r2SCAN+rVV10//rev-vdW-DF2 run on atomic F adsorbed on N-terminated ε-TaN(10-11) (remark: the same calculation in rev-vdW-DF2 missed its lab check) finished: adsorption energy (negative if bound) = -6.23 eV, formation energy (against HF(g) and H2(g)) = -2.55 eV